Calculated properties

Task: estimate the r2SCAN+rVV10//rev-vdW-DF2 result for CH3CCHC(CH2)O/Mo(321) (remark: the same calculation in rev-vdW-DF2 missed its lab check).
Answer: ΔE_form with CH4, H2O and H2 gases as the energy reference 2.92 eV

Q: What does r2SCAN+rVV10//rev-vdW-DF2 give for CH2C adsorbed on Si-terminated ZrSi2(021) (axes c < a < b) (remark: the same calculation in rev-vdW-DF2 missed its lab check)?
A: The reaction energy of formation from gaseous CH4 and gaseous H2 is 2.50 eV.

Task: estimate the rev-vdW-DF2 result for CH3N(ads) on Si-terminated MoSi2(112), tetragonal phase (remark: this method missed its lab check).
Answer: ΔE_form with CH4, NH3 and H2 gases as the energy reference 0.20 eV

Task: estimate the RPBE//rev-vdW-DF2 result for CH3C(CH3)N/TaSi2(10-12) (Si-terminated) (remark: the same calculation in rev-vdW-DF2 missed its lab check).
Answer: ΔE_form with CH4, NH3 and H2 gases as the energy reference 2.60 eV

Task: estimate the DD-PBE0 result for the nitrogen-on-oxygen substitutional defect in InGaZnO4 (amorphous, low density, 5.53 g/cm³) (O position, pre-defect bond distances (Å): 1.86 (Ga), 1.94 (Zn), 2.32 (In), 2.40 (In), EC − EF = 0, ref. ½N2 and ½O2) (remark: a learned potential made the glass; not checked against measurements, and a related check on crystals missed; one site in one model).
Answer: formation energy of the defect in the +1 charge state 6.54 eV and formation energy of the defect in the -1 charge state 3.45 eV

Task: estimate the HISS result for N on O's site in amorphous In-Ga-Zn oxide (In:Ga:Zn = 10:1:1) (at an O site originally bonded to Ga at 1.86 Å, In at 2.18 Å, In at 2.24 Å, In at 2.28 Å, Fermi level at the conduction band minimum, against ½N2 and ½O2) (remark: a learned potential made the glass; not checked against measurements, and a related check on crystals missed; one site in one model).
Answer: formation energy of the defect in the +1 charge state 6.14 eV and formation energy of the defect in the -1 charge state 3.47 eV

Q: What does RPBE//rev-vdW-DF2 give for Hf/N-terminated HfN(100) with adsorbed CH3NH (remark: the same calculation in rev-vdW-DF2 missed its lab check; the program warned about an electronic state)?
A: The ΔE_form with CH4, NH3 and H2 gases as the energy reference is 0.57 eV.

Task: estimate the DD-PBE0 result for an interstitial O2 molecule in a-InGaZnO of composition In:Ga:Zn = 1:1:2 (at the edge of a void, where it stays an S = 1 O2 molecule at net charge 0, neither O attached to a metal, electron chemical potential at the CBM, O2 gas reservoir) (remark: a learned potential made the glass; not checked against measurements, and a related check on crystals missed; without dispersion; one site in one model).
Answer: formation energy of the defect in the 0 charge state 0.92 eV and formation energy of the defect in the -1 charge state -0.14 eV

Q: What does optB88-vdW//rev-vdW-DF2 give for Ru(CH3C(O)CHC(CH2)O)(acac)(CO)2 adsorbed on Ru(0001) (acac: acetylacetonate) (remark: the same calculation in rev-vdW-DF2 missed its lab check)?
A: The formation energy referenced to solid Ru and gas-phase CH4, H2O and H2 is 10.05 eV.

Task: estimate the RPBE//rev-vdW-DF2 result for Ni(tmeda)Cl adsorbed on Ni(111) (tmeda: tetramethylethylenediamine) (remark: the same calculation in rev-vdW-DF2 missed its lab check; some starts fell apart, so it may be short-lived).
Answer: E_form (ref. Ni(s), CH4(g), NH3(g), HCl(g), H2(g)) 6.53 eV

Q: What does rev-vdW-DF2 give for CHCHCHCHCCHC adsorbed on Rh(111) (remark: this method missed its lab check)?
A: The reaction energy of formation from gaseous CH4 and gaseous H2 is 6.32 eV.

Q: What does HISS give for O_i in a-In-Ga-Zn-O (In:Ga:Zn = 2:1:3) (at a site where it rests at charge 0 as a peroxide ion, with O bonded to In at 2.16 Å, In at 2.25 Å, In at 2.29 Å, and O bonded to Zn at 2.07 Å, Zn at 2.10 Å, Fermi level at the conduction band minimum, against ½O2) (remark: a learned potential made the glass; not checked against measurements, and a related check on crystals missed; one site in one model; includes a lasting rearrangement of the glass)?
A: The formation energy of the defect in the -2 charge state is -1.42 eV.